{"compound": "TaTi4Nb4", "space_group": "Fmm2, orthorhombic", "method": "r2SCAN meta-GGA", "density of states within about 0.4 eV of the Fermi level [states/eV per atom]": 1.507, "energy of mixing from Ta5Nb4 and Ti5Nb4 in the Fmmm structure [meV/atom]": 13.22}
{"compound": "Si8CGe7", "space_group": "Cm, monoclinic", "system": "neutral hydrogen interstitial, calculated in a cell of 32 atoms", "method": "DFT (PBEsol)", "largest shift of a host atom [Å]": 0.147}
{"compound": "Y2PdCu3Ga4", "space_group": "C222, orthorhombic", "method": "r2SCAN meta-GGA", "density of states within about 0.4 eV of the Fermi level [states/eV per atom]": 0.462}
{"compound": "Sc4Te4Se", "space_group": "C2/m, monoclinic", "method": "MACE-MPA-0 (machine-learned potential)", "volume [Å³/atom]": 26.5}
{"compound": "Ti5CuSb2", "space_group": "C2/c, monoclinic", "system": "neutral antimony on the copper site, calculated in a cell of 32 atoms", "method": "DFT-LDA", "density of states within about 0.4 eV of the Fermi level [states/eV per atom]": 1.105}
{"compound": "W2MoAl3N6", "space_group": "P3m1, trigonal", "system": "neutral tungsten-site vacancy (site 1 of 2), vs. pure elements, 48 atoms/cell", "method": "DFT (PBEsol)", "remark": "doubtful: the cells may differ in a second way, such as a distortion that only some of them made, so their differences needn't come from the stated change", "formation energy [eV]": 2.31}
{"compound": "Cd5ZnS6", "space_group": "Pm", "system": "Al substituting for Cd (site 1 of 5), 1 in 20", "method": "r2SCAN meta-GGA", "lattice constant a [Å]": 7.091, "lattice constant b [Å]": 4.090, "lattice constant c [Å]": 10.04, "mean distance from the doped site to its 4 nearest neighbours [Å]": 2.307, "change in volume per atom [%]": -0.194}
{"compound": "Fe3Co2Ga", "space_group": "C2/m, monoclinic", "method": "MACE-MPA-0 (machine-learned potential)", "shear modulus (Hill average) [GPa]": 77.14, "Young's modulus (Hill average) [GPa]": 202.9, "highest zone-centre vibration of the computed cell [cm⁻¹]": 279.1, "Poisson's ratio (Hill average)": 0.315, "longitudinal speed of sound in a polycrystal [km/s]": 5.902, "transverse speed of sound in a polycrystal [km/s]": 3.065}
{"compound": "211 MAX phase Ta2AlC", "system": "(11-20) surface plane, film thickness 7.7 Å", "method": "r2SCAN meta-GGA", "density of states within about 0.2 eV of the Fermi level [states/eV per atom]": 0.589}
{"compound": "CoCuAl2", "space_group": "Fm-3m, cubic", "system": "nickel at the copper position, 1 in every 8 substituted", "method": "r2SCAN meta-GGA", "lattice constant a [Å]": 5.765, "mean distance from the doped site to its 8 nearest neighbours [Å]": 2.479, "change in volume per atom [%]": -0.568}
{"compound": "Y6Se2S3", "space_group": "C2/m", "method": "r2SCAN+SOC", "density of states within about 0.4 eV of the Fermi level [states/eV per atom]": 0.573}
{"compound": "Pb5S2SeTe2", "space_group": "C2", "method": "HSE06 hybrid DFT", "computed widest gap near the Fermi level [eV]": 0.815, "computed gap between filled and empty levels [eV]": 0.815}
{"compound": "CaSnTeO6", "space_group": "P312", "method": "DFT (PBEsol)", "lowest optical phonon at the zone centre (negative if imaginary) [cm⁻¹]": 122.7}
{"compound": "ScTaCr4", "space_group": "F-43m, cubic", "system": "neutral scandium-site vacancy, calculated in a cell of 24 atoms", "method": "r2SCAN meta-GGA", "mean outward shift of the defect site's first shell of neighbours [Å]": -0.033, "largest shift of a host atom [Å]": 0.039}
{"compound": "Sc3MnAl3Si2", "space_group": "P31m", "system": "Ge substituting for Si, 1 in 6", "method": "DFT-LDA", "remark": "not the ground state; doubtful: it includes the strain energy of another functional's geometry", "substitution energy [eV]": -0.12}
{"compound": "Sc4Zn3Al", "space_group": "R-3m, rhombohedral", "system": "(11-20) surface plane, film thickness 4.7 Å", "method": "r2SCAN meta-GGA", "work function [eV]": 3.61}